DFT results

At the RPBE//rev-vdW-DF2 level, the reaction Mo(C6H6)(CO)3(g) + 3 N2O(g) → Mo(s) + C6H6(g) + 3 CO2(g) + 3 N2(g) (remark: this method missed its lab check, putting depositions too far uphill) shows a reaction energy from total electronic energies of -8.48 eV, a thermodynamic driving force as ΔG of reaction at 200 °C, each gas at 1 bar of -10.49 eV, a thermodynamic driving force as ΔG of reaction at 300 °C, each gas at 1 bar of -10.88 eV and a thermodynamic driving force as ΔG of reaction at 400 °C, each gas at 1 bar of -11.27 eV.
At the optB88-vdW//rev-vdW-DF2 level, the reaction RhCl(PF3)2(g) + 2 N2O(g) → Rh(s) + 2 POF3(g) + 1/2 Cl2(g) + 2 N2(g) (remark: this method missed its lab check, putting depositions too far uphill) shows a reaction energy from total electronic energies of -5.48 eV, a thermodynamic driving force as ΔG of reaction at 200 °C, each gas at 1 bar of -6.43 eV, a thermodynamic driving force as ΔG of reaction at 300 °C, each gas at 1 bar of -6.60 eV and a thermodynamic driving force as ΔG of reaction at 400 °C, each gas at 1 bar of -6.77 eV.
At the RPBE//rev-vdW-DF2 level, the reaction Ru(cod)(CO)3(g) + 10 H2(g) → Ru(s) + 3 CO(g) + 8 CH4(g) (cod: 1,5-cyclooctadiene) (remark: this method missed its lab check, putting depositions too far uphill) shows a reaction energy from total electronic energies of -7.29 eV, a thermodynamic driving force as ΔG of reaction at 200 °C, each gas at 1 bar of -7.07 eV, a thermodynamic driving force as ΔG of reaction at 300 °C, each gas at 1 bar of -7.27 eV and a thermodynamic driving force as ΔG of reaction at 400 °C, each gas at 1 bar of -7.43 eV.